At the r²SCAN level, Pt2Ni2V [C2/m] shows an average spin moment per V atom including induced moments of 0.78 Bohr magnetons.
At the HSE06 level, MnBiRbF6 [P312] shows a largest absolute integrated magnetization in any Mn atomic sphere of 4.29 Bohr magnetons.
According to r²SCAN, Zr2NiAs2 [P63/mmc] has an absorptive part of the interband relative permittivity at 0.5 eV of 57, an absorptive part of the interband relative permittivity at 0.75 eV of 45, an absorptive part of the interband relative permittivity at 1 eV of 35, an absorptive part of the interband relative permittivity at 1.25 eV of 29, an absorptive part of the interband relative permittivity at 1.5 eV of 25 and an absorptive part of the interband relative permittivity at 2 eV of 22.
At the r2SCAN+U level, V3Fr3O8 [P-3m1] shows a me* of 38.00 m₀.
According to r²SCAN, Sn3Rh9Y3As2 [P-62m] has an yttrium electric field gradient (Vzz) of 0.84 ×10²¹ V/m², a quadrupole asymmetry parameter for yttrium of 0.05, a tin electric field gradient (Vzz) of 0.17 ×10²¹ V/m², a quadrupole asymmetry parameter for tin of 0.90, an arsenic electric field gradient (Vzz) of -2.64 ×10²¹ V/m² and a quadrupole asymmetry parameter for arsenic of 0.00.
According to r²SCAN, Mo12Al3Si [Pmmm] has a PDOS(EF) of molybdenum 4d orbitals per eV per atom of Mo of 0.57, a PDOS(EF) of aluminum 3p orbitals per eV per atom of Al of 0.18 and a PDOS(EF) of silicon 3p orbitals per eV per atom of Si of 0.17.
According to r²SCAN, HfCaCsF7 [Cmcm] has a conduction-band density-of-states effective mass of 1.1 m₀, a CB effective density of states at 300 K of 3e+19 per cm³, a gap to the next-higher conduction band of 0.13 eV, a hole effective mass of 15 m₀, a valence-band density-of-states effective mass of 18 m₀ and a valence band effective density of states Nv at 300 K of 1.9e+21 per cm³.
At the r²SCAN level, Ti2Si [Pnma] shows a stiffness matrix element C44 of 109 GPa, a stiffness matrix element C55 of 59.9 GPa and a stiffness matrix element C66 of 111 GPa.
According to r²SCAN, Pd3RhO6 [Cmmm] has a mean Bader atomic volume of palladium of 13.2 Å³, a mean Bader atomic volume of rhodium of 12.7 Å³ and a mean Bader atomic volume of oxygen of 10.1 Å³.
According to r²SCAN, HoB2C2 [P4/mbm] has a R(450 nm) of 21 %, a R(550 nm) of 24 %, a R(633 nm) of 47 % and a R(650 nm) of 47 %.
According to r2SCAN+rVV10, sulvanite NbCu3Te4 has a quadrupole asymmetry parameter for tellurium of 0.00.
At the r²SCAN level, Sc8Sn2Te [C2/m] shows a volume of 24 Å3/atom.